{"compound": "monoclinic HfO2", "space_group": "P21/c", "system": "Nb on Hf's site next to interstitial F, charge +1, spin 1/2, about C1 symmetry, nucleus: Hf with 7 O at 2.06 to 2.27 Å and 1 F at 2.23 Å, 2.2 Å from the atom with the most spin", "method": "PBEsol on HSE06 geometries", "remark": "the isotropic part lacks core polarization", "Hf-177 isotropic HFCC [MHz]": -7.06, "¹⁷⁷Hf anisotropic hyperfine parameter b (A∥ = a + 2b) [MHz]": 1.04}